{"compound": "Mo(N(CH3)2)* → Mo* + N(CH3)2* on Mo(321)", "method": "r2SCAN+rVV10//rev-vdW-DF2", "remark": "this method puts whole depositions too far uphill", "reaction energy with each species adsorbed separately [eV]": -0.36}
{"compound": "OH-terminated m-HfO2(-111) (terminal OH: 2.3 nm⁻², bridging OH: 2.3 nm⁻²)", "system": "C atom (bonded to 3 H and C; one of 2 alike) of intact adsorbed tricarbonyl(2,3-dimethylbutadiene)ruthenium, adsorption density 0.76 nm⁻²", "method": "PBEsol ΔSCF on r2SCAN+rVV10 geometries", "remark": "its lab check passed, but had no case like this", "carbon 1s ionisation energy referred to the adsorbate-free surface's vacuum level after calibration against a single measured line [eV]": 290.21}